## CaInVF6 (#149)
PBEsol+DMFT results
largest lasting magnetic moment of any d shell in the paramagnetic regime: 1.966 μ_B
instantaneous d-shell moment (maximum over sites): 2.081 μ_B

## Na2CdBr4 (#65), [001] axis strained uniaxially by -1.5%
mTASK results
median photon energy hν for optical transitions: 11.85 eV

## TaNb2Co8Al (R3m), -0.5% uniaxial strain along [0001]
DFT-PBEsol results
density of electronic states g(E) within roughly 0.4 eV on either side of the Fermi level: 1.328 states/eV per atom
maximum atom-resolved spin moment: 0.001 μ_B
total energy per atom referenced to zero strain: 0.330 meV atom⁻¹
uniaxial normal stress (compression negative): -1.698 GPa

## YB6 (Pm-3m)
HSE12s results
density of electronic states g(E) within roughly 0.2 eV on either side of the Fermi level: 0.107 states/eV per atom